Task: estimate the r2SCAN+rVV10 result for Be1 Hg3 Se4 (space group I-42m).
Answer: shortest Be–Se bond length 2.24 Å and shortest Hg–Se bond length 2.65 Å

Task: estimate the DFT-r2SCAN result for Sc6SiSe5 (space group C2/m).
Answer: shortest Sc–Si bond length 2.60 Å and shortest Sc–Se bond length 2.73 Å

Q: What does r2SCAN+rVV10 give for Ce1 Rb1 Se2 (space group R-3m)?
A: The shortest Ce–Se bond length is 3.00 Å and the shortest Rb–Se bond length is 3.45 Å.

Q: What does r2SCAN+U give for As1 Fe1 H1 Li1 O5 (space group P-1)?
A: The shortest H–O bond length is 0.98 Å, the shortest As–O bond length is 1.68 Å, the shortest Fe–O bond length is 1.94 Å and the shortest Li–O bond length is 2.00 Å.

Q: What does DFT-r2SCAN give for Fe2 Si1 (space group P-3m1)?
A: The shortest Fe–Si bond length is 2.35 Å and the NN Fe–Fe separation is 2.41 Å.

Q: What does r2SCAN+U give for Cu1 Ni2 O6 Sb1 (space group R3)?
A: The shortest Sb–O bond length is 1.96 Å, the shortest Cu–O bond length is 1.97 Å and the shortest Ni–O bond length is 2.02 Å.

Q: What does r2SCAN+rVV10 give for Al1 Cr1 S3 (space group Cmc21)?
A: The shortest Al–S bond length is 2.21 Å and the shortest Cr–S bond length is 2.39 Å.

Task: estimate the DFT-r2SCAN result for Mg2 Nb2 O7 (space group P-1).
Answer: shortest Nb–O bond length 1.83 Å and shortest Mg–O bond length 1.97 Å

Task: estimate the DFT-r2SCAN result for PdGeS (space group Pca21).
Answer: shortest Ge–S bond length 2.30 Å and shortest Pd–Ge bond length 2.47 Å

Q: What does r2SCAN+rVV10 give for laurionite-type Ba(OH)I?
A: The shortest O–H bond length is 0.97 Å, the shortest Ba–O bond length is 2.61 Å and the shortest H–I bond length is 3.15 Å.

Task: estimate the r2SCAN+U result for F9 O3 Ti4 (space group C2).
Answer: shortest Ti–O bond length 1.71 Å and shortest Ti–F bond length 1.89 Å

Task: estimate the r2SCAN+rVV10 result for Ag2 Ge1 Hg1 Te4 (space group I-42m).
Answer: shortest Ge–Te bond length 2.62 Å, shortest Ag–Te bond length 2.74 Å and shortest Hg–Te bond length 2.86 Å